Simulation summary

HISS gives GaPt9Sc2 [P4/mmm] a cell volume per atom of 15.2 Å³/atom.
r2SCAN gives Y3GaSe2 [Immm] (at 3 GPa) a cell volume per atom of 23.7 Å³/atom.
PBEsol predicts that AgHf [P4/nmm] has a cell volume per atom of 18.7 Å³/atom.
PBEsol predicts that Fe5Ge2 [Ibam] has a cell volume per atom of 11.9 Å³/atom.
r2SCAN+D3(BJ) gives Nb2PdSe6 [C2/m] a cell volume per atom of 21.8 Å³/atom.
r2SCAN gives SnZrHfO6 [P3m1] a cell volume per atom of 10.9 Å³/atom.
r2SCAN predicts that AlBi2S4I [C2/m] ((001) biaxial strain, ε = -1%) has a cell volume per atom of 26.2 Å³/atom.
PBEsol gives SnGa3La4 [Pmm2] a cell volume per atom of 27.9 Å³/atom.
PET-OMat-S (machine-learned potential) gives AlNiPdTi [P-6m2] ((10-10) biaxial strain, ε = -2%) a cell volume per atom of 14.4 Å³/atom.
PET-OMat-S (machine-learned potential) gives Pt6CoCr [P4mm] ((001) biaxial strain, ε = -1%) a cell volume per atom of 14.6 Å³/atom.
PET-OMat-S (machine-learned potential) predicts that Be2Cd3Se2Te3 [R3m] has a cell volume per atom of 28.2 Å³/atom.
HSE06 gives TaWMo4CuIr [Pmm2] a cell volume per atom of 15.2 Å³/atom.
PBEsol gives Nb2Ca3O8 [R-3m] a cell volume per atom of 14.3 Å³/atom.
SevenNet-0 (machine-learned potential) predicts that CoLiRbSe2 [I-4m2] (remark: not the ground state) has a cell volume per atom of 23.8 Å³/atom.
r2SCAN gives Sr2Zn3Ga4Si [P-4m2] (+1.6% biaxial strain in the (001) plane) a cell volume per atom of 20.5 Å³/atom.
PBEsol predicts that CPb3 [Pmmn] has a cell volume per atom of 27.9 Å³/atom.